formula & method & remark & bond dissociation enthalpy at 298 K [kJ mol⁻¹] & Gibbs energy change on reaction at 298 K and 1 bar [kJ mol⁻¹] & Gibbs energy change on reaction at 500 K and 1 bar [kJ mol⁻¹] & Gibbs energy change on reaction at 700 K and 1 bar [kJ mol⁻¹] \\
\hline
the gas-phase reaction TaCl(NMe2)4 → TaCl(NMe2)3 + NMe2 & ωB97M-V//PBE0-D3(BJ) & not checked against measurements & 288.4 & 228 & 188 & 148 \\